DFT results

| compound | method | remark | shortest bond between an Rh atom of the adsorbate and an Rh atom of the surface [Å] | shortest C–Rh bond length between adsorbate and surface [Å] | shortest Cl–Rh bond length between adsorbate and surface [Å] | largest Rh-C bond length inside the adsorbate [Å] | intramolecular C–O bond length of the adsorbed species [Å] | intramolecular Rh–Cl bond length of the adsorbed species [Å] |
|---|---|---|---|---|---|---|---|---|
| RhCl(CO)2 on Rh(211) | rev-vdW-DF2 | some starts fell apart, so it may be short-lived | 2.71 | 1.94 | 2.51 | 2.04 | 1.18 | 2.50 |